Computed values

At the DFT-r2SCAN level, SrNi5Sn2 (Immm) shows an interband contribution to ε2 at 0.5 eV of 80, an interband contribution to ε2 at 0.75 eV of 49, an interband contribution to ε2 at 1 eV of 37, an interband contribution to ε2 at 1.25 eV of 28, an interband contribution to ε2 at 1.5 eV of 20 and an interband contribution to ε2 at 2 eV of 12.
At the DFT-r2SCAN level, Ca2PtSn3 (Fmmm) shows an interband contribution to ε2 at 0.5 eV of 36, an interband contribution to ε2 at 0.75 eV of 26, an interband contribution to ε2 at 1 eV of 18, an interband contribution to ε2 at 1.25 eV of 12, an interband contribution to ε2 at 1.5 eV of 14 and an interband contribution to ε2 at 2 eV of 24.